DFT results

LaThRu2 [No. 59] was studied in DFT-r2SCAN, where its density equals 10.51 g/cm³, its energy above competing phases equals 80 meV/atom, its cohesive energy equals 5.93 eV/atom and its states at Fermi level equals 0.73 per eV per atom.

Within DFT-r2SCAN, Li2Ba2Mg2Al2GeSiN8 [No. 81] (gap: HSE06, wavelength: 589, thickness: 500) is found to have a theoretical Kane energy of the transition across the least direct gap of 0.11 eV.

RuB2 [C2/m] was studied in DFT-r2SCAN, where its magnetic moment equals 0.00 μB/atom.

Within DFT-r2SCAN, Au2AlGe3As [No. 51] is found to have a bulk modulus of 81 GPa.

Within DFT-r2SCAN, Cs2LuYSi2S8 [P1] is found to have a shear modulus of 15 GPa and a Young's modulus of 37 GPa.

Li4BaSrCaSi2N6 [P1] was studied in DFT-r2SCAN, where its bulk modulus equals 78 GPa.

Th7Sc3Pt7Au3Pb7Sn3 [No. 160] (start: r²SCAN) was studied in G0W0@r²SCAN, where its least direct gap by G0W0 from r2SCAN equals 0.60 eV and its excess of the least direct gap over the band gap by G0W0 from r2SCAN equals 0.09 eV.

nickel(II) metavanadate [No. 12] was studied in r²SCAN+U, where its density equals 3.66 g/cm³ and its energy above competing phases equals 14 meV/atom.